First-principles data

perovskite NdGaO<sub>3</sub>
functional: r2SCAN shifted to the HSE06 gap
refractive index at 589 nm (along a): 2.07
refractive index at 589 nm (along b): 2.05
refractive index at 589 nm (along c): 2.08

EuNi<sub>2</sub>Ga<sub>3</sub> (Cmcm)
functional: r²SCAN
mean Bader charge (Eu): 1.25 e
mean Bader charge (Ni): -0.48 e
mean Bader charge (Ga): -0.10 e

K<sub>3</sub>Lu(PO<sub>4</sub>)<sub>2</sub> (P2<sub>1</sub>/m)
functional: r²SCAN
electrons per atom (filled shells, K 3p): 6.0
band centre from the valence band top (filled shells, K 3p): -11.44 eV
electrons per atom (filled shells, Lu 5d): 1.2
band centre from the valence band top (filled shells, Lu 5d): -3.58 eV
electrons per atom (filled shells, Lu 4f): 14
band centre from the valence band top (filled shells, Lu 4f): -1.75 eV

Ga<sub>3</sub>PSe<sub>3</sub> (Pmn2<sub>1</sub>)
functional: r²SCAN
mean Bader charge (Ga): 1.02 e
mean Bader charge (P): -0.90 e
mean Bader charge (Se): -0.72 e

Fr<sub>2</sub>NaSbF<sub>6</sub> (Fm-3m)
functional: r²SCAN
energy of formation: -2.76 eV per atom

FeIrSi (Pnma)
functional: r²SCAN
Curie temperature: 764 K
mean field temperature: 1380 K
Curie Weiss temperature: 1380 K
magnon bandwidth: 485 meV

full-Heusler Fe<sub>2</sub>TiGe
functional: r²SCAN
volume: 11.8 Å³ per atom

ordered RuTe<sub>0.5</sub>Se<sub>1.5</sub> (Pm)
functional: r2SCAN+rVV10
elastic constant (C46): 10.7 GPa

Ba<sub>2</sub>Ge<sub>3</sub> (Imm2)
functional: r²SCAN
states at the Fermi level: 0.45 per eV per atom

AlRhCl<sub>6</sub> (C2)
functional: r2SCAN+SOC
r2SCAN gap with the coupling: 2.16 eV

Ti3RhN (Pm-3m)
functional: r²SCAN
mean Bader basin volume (Ti): 10.0 Å³
mean Bader basin volume (Rh): 26.7 Å³
mean Bader basin volume (N): 10.9 Å³

SrAg<sub>2</sub>As<sub>2</sub> (I4/mmm)
functional: r²SCAN
energy of formation: -0.53 eV per atom

FrCl<sub>5</sub> (C2/m)
functional: r2SCAN+rVV10
mean Bader charge (Fr): 0.91 e
mean Bader charge (Cl): -0.18 e

La<sub>4</sub>Sb<sub>3</sub>S (P2/c)
functional: r2SCAN+rVV10
states at the Fermi level per eV per atom of its element (La 5d): 0.43
states at the Fermi level per eV per atom of its element (La 4f): 0.068
states at the Fermi level per eV per atom of its element (Sb 5s): 0.002
states at the Fermi level per eV per atom of its element (Sb 5p): 0.082
states at the Fermi level per eV per atom of its element (S 3p): 0.035

NbCoGa<sub>5</sub> (P4/mmm)
functional: r²SCAN
nearest neighbours (Co–Ga): 2.40 Å
nearest neighbours (Ga–Ga): 2.57 Å
nearest neighbours (Nb–Ga): 2.80 Å

Sr2GaSnAs (P21/m)
functional: r2SCAN+rVV10
interband ε2 (0.5 eV): 0.03
interband ε2 (0.75 eV): 3.7
interband ε2 (1 eV): 12
interband ε2 (1.25 eV): 15
interband ε2 (1.5 eV): 13
interband ε2 (2 eV): 9.7